LuNbO4 (Cmmm) by GGA-PBEsol -> mean electron effective mass 0.81 electron masses
PtNiSi4 (R-3m) by PET-OMat-S (machine-learned potential) -> shear modulus (Hill average) 19.69 GPa, Young's modulus (Hill average) 56.35 GPa, elastic constant C11 161.8 GPa, elastic constant C12 110.7 GPa, elastic constant C13 131.1 GPa, elastic constant C33 164.8 GPa
PtNiGe (I-4m2), -0.75% biaxial strain in the (001) plane by SevenNet-l3i5 (machine-learned potential) -> energy relative to the unstrained cell 0.212 meV/atom, mean in-plane stress, positive in tension -0.322 GPa
AlB7As8 (P-6m2) by PBE+D3(BJ) -> calculated band gap 0.00 eV
Ru3Ir (Pmm2, orthorhombic) by r²SCAN -> density of states within about 0.2 eV of the Fermi level 0.786 states/eV per atom, mean Fermi velocity 5.995 10⁵ m/s
Cs3LuCl3Br3 (R3m, rhombohedral), under an applied pressure of 1 GPa by HSE06@PBE -> calculated band gap 5.69 eV
TaWMo2S8 (Pmm2, orthorhombic) by GGA-PBE (remark: doubtful: it includes the strain energy of another functional's geometry) -> formation energy -1.04 eV per atom
HfRhGe (P-62m), -1% biaxial strain in the (0001) plane by SevenNet-0 (machine-learned potential) -> volume 16.6 Å³ per atom